Calculated properties

Calculations on one He atom in amorphous phase of SnO$_{2}$ with r2SCAN+rVV10 (remark: not checked against measurements; a learned potential made the glass) yield a barrier to permeation (highest point of the easiest path through the glass, relative to the free gas, median over 5 cells) of 1.67 eV, a barrier to permeation with zero-point energy (highest point of the easiest path through the glass, relative to the free gas, median over 5 cells) of 1.75 eV, a barrier to diffusion (highest point of the easiest path through the glass, relative to the lowest site, median over 5 cells) of 1.38 eV and a barrier to diffusion with zero-point energy (highest point of the easiest path through the glass, relative to the lowest site, median over 5 cells) of 1.41 eV.
With r2SCAN+rVV10, we obtain for one Kr atom in amorphous phase of Al$_{3}$O$_{3}$N (at one cell's bottleneck, in a ring of 5 Al, 2 N and 3 O atoms, centred 1.84 Å from the nearest atom of the undisturbed glass, closest contact Kr to N 2.47 Å) (remark: not checked against measurements; a learned potential made the glass; bonds of the glass change; a lower path may be missing) a barrier to permeation (highest point of the easiest path through the glass, relative to the free gas) of 6.92 eV, a barrier to diffusion (highest point of the easiest path through the glass, relative to the lowest site) of 3.63 eV and a zero-point correction to the barrier to permeation of 0.03 eV.